{"formula": "Sc2TiNbO7", "sg": "Cm", "xc": "DFT-PBEsol", "lowest zone-centre optic mode frequency (negative when imaginary) [cm-1]": 96.72}
{"formula": "BaMgAl3", "sg": "I-4m2, No. 119", "xc": "SevenNet-l3i5 (machine-learned potential)", "lowest zone-centre optic mode frequency (negative when imaginary) [cm-1]": 85.05}
{"formula": "cadmium metastannate", "sg": "P21/m, No. 11", "xc": "DFT-r2SCAN", "cell volume per atom [Å³/atom]": 15.0}
{"formula": "SrZn2P2", "sg": "P-3m1, No. 164", "xc": "PBEsol+SOC", "effective mass of electrons [m0]": 0.32}